Calculated properties

compound	space group	functional	cell volume per atom [Å³ per atom]
orthorhombic Ba2AuBi	Cmcm, #63	DFT-r2SCAN	41.9
hexagonal Cs2RbI3	P63/mcm, #193	HSEsol	53.5
orthorhombic SrMnSbAs	Pnma, #62	DFT-r2SCAN	25.8
orthorhombic Ca2PtAu	Amm2, #38	DFT-r2SCAN	23.9
LuReC2	Pnma	DFT-r2SCAN	12.0
tetragonal La2AgTl	P4/mmm, #123	DFT-r2SCAN	29.5
trigonal LaBe3As3	P-31m, #162	DFT-r2SCAN	19.3
orthorhombic Ba(OH)2·H2O	Pmc21, #26	DFT-PBE	11.3
orthorhombic BaMgH4	Cmcm, #63	DFT-HSE06	13.4
monoclinic BaCaTiO4	C2/m, #12	DFT-PBE	16.2
rhombohedral LiCoCl3	R3c, #161	DFT-r2SCAN	18.8
CoSbTe	Pmn21	DFT-r2SCAN	20.9